DFT results

crystal, symmetry, functional, remark, energy of mixing from CsNa5Bi2 and CsLi5Bi2 in the P3m1 structure [meV/atom]
trigonal ordered Cs₀.₅NaLi₁.₅Bi, "P3m1, No. 156", B1WC, doubtful: it includes the strain energy of another functional's geometry, 30.05